aqueous acidic Si–N hydrolysis in a silicon nitride cluster model (ring Si(NH2)2NH(SiH2NH)3, site Si(NH2)2-NH, acid H3O⁺), 3 extra explicit H2O, [etchant] = 1 M, associative alternative to the lowest pathway found by ωB97M-V/SMD//B3LYP-D4 (remark: this method missed its lab check; ωB97M-V's Si-N barriers are far below those from measured etch rates) => maximum Gibbs energy rise from the reactants or any minimum to a later transition state at 25 °C 70.3 kJ mol⁻¹
wurtzite AlN in P63mc, Ca on Al's site next to Hf on Al's site, charge -1, spin 1/2, about C1 symmetry, nucleus: Ca with 4 N at 2.19 to 2.24 Å, part of the defect, 3.11 Å from the atom with the most spin by DFT-HSE06 (remark: the isotropic part lacks core polarization) => ⁴³Ca Fermi contact coupling -0.61 MHz, anisotropic ⁴³Ca hyperfine constant b (A∥ = a + 2b) -0.94 MHz
sixfold-coordinated site on ScF3(100), reaction ScI* + 2 F* → Sc vacancy + ScF2I(g) at a top Sc atom (originally bonded to 6 F), periodic surface cell, 1.62 nm² in area by r2SCAN+rVV10 (remark: not checked against measurements; includes a rearrangement of the surface; the vacancy's form may be peculiar to r2SCAN+rVV10) => desorption energy (E_des) of the etch product 4.74 eV
(100) surface of Si0.5Ge0.5 in the 2×1 reconstruction with one Cl at each end of every dimer, etch step (*Ge)2SiCl2 → the surface without it + SiCl2(g) (SiCl2 leaving; once the site has reacted with 1 HCl), at the Si that starts bonded to Cl at 2.05, Cl at 2.07, Ge at 2.40 and Ge at 2.41 Å, whose 2.41 Å bond breaks, whose 2.40 Å bond breaks, 1.22 nm² cell by HSE06-D3(BJ)//r2SCAN+rVV10 (remark: not checked against measurements; includes the strain of a crowded layer; one random arrangement of the alloy) => ΔE (adsorbed products, before desorption) 1.90 eV
hydroxylated α-Al2O3(0001), with 5.1 terminal OH and 5.1 bridging OH per nm², surface O atom (bonded to 3 Al; accepting an H bond from O; 2.4 Å below the adsorbate-free surface's top heavy atom) beside reacted SiMe3Cl (split into C3H9Si (on O) and Cl (on Al)), coverage 0.73 per nm² by r2SCAN on r2SCAN+rVV10 geometries (remark: other products may be lower) => O Bader charge (ground state) -1.63 e, q_Bader(O) with the core hole (hole charge included) -0.93 e
amorphous SiOCN containing 11 atomic percent hydrogen (modeled as Si40O40N18C10H14), reaction Si-O + HBr → Si-Br + H-O of one molecule with one Si-O bond, single representative site, bond length 1.61 Å, bond angle 152° at the leaving O, nearest neighbors 2 O, 1 N and 1 C for the attacked Si and 2 Si for the leaving O by r2SCAN+rVV10 (remark: barely checked against measurements; the glass is a bond-switching model; probably about 0.2 eV too low, to judge by coupled cluster on molecules; the attacked bond doesn't fully break) => transition-state energy relative to the gas-phase molecule and pristine glass 1.80 eV, activation energy relative to the molecule's lowest-energy state next to the bond 2.32 eV
reaction Al(acac)* → Al* + acac* on Al-terminated NiAl(100), acac: acetylacetonate by harmonic transition-state theory on rev-vdW-DF2 (remark: this method missed its lab check on barriers; DFT didn't follow the whole path) => log10 of the forward rate coefficient in s⁻¹ at 200 °C 8.9, log10 of the forward rate coefficient in s⁻¹ at 300 °C 9.6, log10 of the forward rate coefficient in s⁻¹ at 400 °C 10.1, log10 k_b (s⁻¹ per site, unit coverages) at 300 °C 4.2
amorphous In-Ga-Zn-O (In:Ga:Zn = 2:2:1), O atom (neighbours Zn at 1.91 Å (which has 4 O), Zn at 1.95 Å (5 O), In at 2.05 Å (5 O)), quenched sample #5, defects: none, rearranged to lower energy, broadening: 1 eV, energy calibration: measured ZnO peak by r2SCAN with half a core hole (remark: such values missed their lab check; a learned potential made the glass) => X-ray absorption peak energy E_p (O K edge, 5th of 5 peaks) 546.7 eV